Calculated properties

BiFeO4 (P2/c) by r2SCAN+U => net spin moment 0.0 μB per atom
(301) CoFeTa surface (No. 74) by DFT (r2SCAN) => vacuum work function 4.2 eV
Ti₄KO₃N₂ (No. 187) by r2SCAN+rVV10 => volume per atom 11 Å3/atom
LiN₃ (No. 12) by derived from HSE06, and from the study of self-trapping (r2SCAN, with the carrier's self-interaction removed) => computed band gap minus the self-trapped hole level depth 3.13 eV